Simulation summary

Crystal & System & Method & Remark & Bader partial charge on the recoil silicon atom before it is kicked [e] & avg. Bader charge (bonded Si neighbors, pre-kick) [e] \\
\hline
Si(111):H (1 H per top Si) after H → Cl exchange at 2.6 sites/nm² & recoil ejection of SiCl from the surface, SiCl group with 3 Si–Si bonds to the solid and its Si at 2.08 Å below the outermost atom, launched as a whole along the outward normal, 1.15 nm² surface cell, T = 0 K & r2SCAN & Bader's method divides the host's own bonds unreliably & 0.45 & 0.01 \\